First-principles data

When orthorhombic FeCo₂B (Pnma, orthorhombic) is calculated with TASK (remark: doubtful: the run may have ended in a false, metastable or unconverged electronic or spin state), the largest on-site spin moment is 2.862 Bohr magnetons.

When monoclinic Sr₄Hf₃TiO₁₁ (Pm, monoclinic) is calculated with BEEF-vdW, the density of states within about 0.4 eV of the Fermi energy is 0.223 states/eV per atom.

We ran PET-OMat-S (machine-learned potential) on tetragonal Ag₂PdAuSn₂ (P4/nmm, tetragonal) (remark: without LO-TO splitting) and found that its maximum zone-center phonon frequency (no LO-TO splitting) is 162 cm-1.

We ran DFT (PBEsol) on CsCrAs2S7 (C2) (remark: not the ground state) and found that its theoretical band gap is 0.4 eV.

When CuCo3Al2 (P4/mmm) is calculated with DFT (PBEsol), the average volume per atom is 11 Å^3/atom.

We ran hybrid DFT (HSE06) on TaNb7 (I4/mmm) and found that its bulk modulus B is 185 GPa.

We ran DFT (PBEsol) on rhombohedral Ca₄HgPb₂ (R3̄m, rhombohedral) and found that its lattice parameter a is 5.364 Å, its c is 26.22 Å, its mass density is 5.912 g/cc and its mean NN distance is 3.258 Å.

We ran DFT (r2SCAN) on monoclinic SnHg₂Be₃Se₆ (C2, monoclinic) and found that its average volume per atom is 27 Å^3/atom.

When Cs2RbLaF6 (Fm-3m) is calculated with CAM-B3LYP, the theoretical band gap is 10.7 eV.

When rhombohedral In₃Ga₄P₃Sb₄ (R3m, rhombohedral) (uniaxially strained by +2.25% along [0001]) is calculated with DFT (r2SCAN), the ⟨ε⊥⟩ is -0.469 %.

We ran PBEsol+DMFT on rhombohedral Mn₆Te₅S (R3, rhombohedral) (uniaxially strained by +1.6% along [112̄0]) and found that its highest long-lived on-site d-electron moment in the paramagnetic (PM) phase is 4.780 Bohr magnetons and its largest instantaneous d-shell magnetic moment is 4.803 Bohr magnetons.

We ran DFT (PBEsol) on Ta2Mo5Co (Pmmm) (on the lattice of W2Mo5Co) and found that its density of states within about 0.2 eV of the Fermi energy is 0.643 states/eV per atom, its spin polarisation near the Fermi level is -6.58 % and its largest on-site spin moment is 1.134 Bohr magnetons.

When MgZnS2 (P1) (P1 order) is calculated with PET-OMAD-S (machine-learned potential), the average volume per atom is 21 Å^3/atom.

We ran PET-OMat-S (machine-learned potential) on trigonal Al₃NP₂ (P3m1, trigonal) (remark: without LO-TO splitting) and found that its maximum zone-center phonon frequency (no LO-TO splitting) is 657 cm-1.

When monoclinic Ag₄AlGa₃Te₈ (C2, monoclinic) is calculated with SevenNet-l3i5 (machine-learned potential), the lowest optical-branch frequency at the BZ center (negative for an imaginary mode) is 25.55 cm-1.

We ran MACE-MPA-0 (machine-learned potential) on Mg3WN4 (C2/m) and found that its formation enthalpy is -0.9 eV per atom.

When tetragonal Ag₂CoSiTe₄ (I4̄2m, tetragonal) ((001) biaxial strain, ε∥ = +2.4%, ε⊥ = 0) is calculated with PBEsol+DMFT, the theoretical band gap is 0.0 eV.

We ran rev-vdW-DF2 on rhombohedral InB₄P₃As₂ (R3m, rhombohedral) and found that its density of states within about 0.2 eV of the Fermi energy is 0.188 states/eV per atom.

When monoclinic NiSe₂ (C2/m, monoclinic) is calculated with DFT (r2SCAN), the minimum first-shell coordination distance d_min of Ni is 2.388 Å and the distance from Ni to its farthest first-shell neighbor is 2.510 Å.

We ran PET-OMat-S (machine-learned potential) on tetragonal VPd₅As (P4/mmm, tetragonal) and found that its average volume per atom is 16 Å^3/atom.

We ran MACE-MPA-0 (machine-learned potential) on RhSbS (Pmn21) (+1.5% uniaxial strain along [100]) and found that its average volume per atom is 20 Å^3/atom.

When cubic CuSi (F4̄3m, cubic) is calculated with SCAN (remark: doubtful: it includes the strain energy of another functional's geometry), the total-energy difference E − E_Immm is 630.2 meV per atom.

We ran DFT (PBEsol) on GeO2 (C2/m) and found that its formation enthalpy is -1.6 eV per atom. Experimentally, GeO2 (phase not stated) has a formation enthalpy of -580 kJ/mol, or -2.004 eV/atom (298 K).

When Sr2HfNbSe6 (P4/mmm) is calculated with DFT (r2SCAN), the mass density is 5.653 g/cc, the mean NN distance is 2.771 Å, the lattice parameter a is 5.128 Å, the c is 10.28 Å and the mean bond length between the Se site and its 2 nearest neighbours is 2.566 Å.

When Mg2Pt4B (Cmmm) (-3% biaxial strain in the (001) plane) is calculated with hybrid DFT (HSE06) (remark: doubtful: differences from other cells or methods may come from unequal k-meshes, smearings or other settings), the density of states within about 0.2 eV of the Fermi energy is 0.218 states/eV per atom.

When Ag2Li2TiS4 (I-42m) (-2% uniaxial strain along [001]) is calculated with DFT (PBEsol), the onset of the high-absorption region (α ≥ 10/μm) is 2.205 eV, the reflectivity at 589 nm is 31.48 %, the refractive index at a wavelength of 589 nm is 3.528, the imaginary part of the refractive index at 589 nm is 0.305, the refractive index at a wavelength of 193 nm is 2.082 and the imaginary part of the refractive index at 193 nm is 1.021.

When monoclinic CaV₂O₆ (C2/m, monoclinic) (uniaxially strained by -1.5% along [010]) is calculated with DFT (r2SCAN), the ΔE vs. the undeformed cell is 1.616 meV per atom and the uniaxial stress (tension positive) is -2.349 GPa.

When PtCu3Al (Imm2) is calculated with DFT (r2SCAN), the lattice parameter a is 2.764 Å, the b is 3.408 Å, the c is 13.52 Å, the mass density is 10.76 g/cc, the mean NN distance is 2.525 Å and the minimum first-shell coordination distance d_min of Al is 2.567 Å.

We ran SCAN on Zr2HfS2Se4 (P3m1) and found that its theoretical direct band gap is 1.249 eV.

When GdScSi (I4/mmm) is calculated with DFT (PBEsol), the formation enthalpy is -0.7 eV per atom.

We ran rigid-ion Morse (force field) on BaZrSnO5 (C2/c) (remark: without LO-TO splitting) and found that its maximum zone-center phonon frequency (no LO-TO splitting) is 891 cm-1.

When CuCdGe2As4 (I-4) (+1.2% biaxial strain in the (001) plane) is calculated with DFT (r2SCAN), the ΔE vs. the undeformed cell is 1.486 meV per atom and the average in-plane stress (tensile positive) is 0.800 GPa.